Simulation summary

| compound | system | theory | remark | segregation energy ΔE_seg from a bulk Mo substitutional site (negative if bound) [eV] |
|---|---|---|---|---|
| Bi at the Σ11 (332) symmetric tilt grain boundary about [1-10] in bcc Mo | solute on the Mo site 3.8 Å away from the interface plane, boundary area of 0.93 nm² per solute atom | DFT-r2SCAN | this method missed its lab check | -0.47 |